| formula | space group | case | functional | remark | result |
|---|---|---|---|---|---|
| hexagonal CsTiBr3 | No. 194 | +3% (0001) biaxial strain, out-of-plane dimension fixed | PBEsol | doubtful: the k-mesh, or the interpolation on it, may be too coarse | max. atomic spin moment m_s 1.055 μ_B |
| orthorhombic TiPdSi2 | No. 31 | [001] axis strained uniaxially by -0.5% | PBEsol | - | average DOS within approximately ±0.2 eV of the Fermi level 0.423 states/eV per atom; E_strained − E_unstrained 0.275 meV/atom; uniaxial normal stress (compression negative) -1.090 GPa |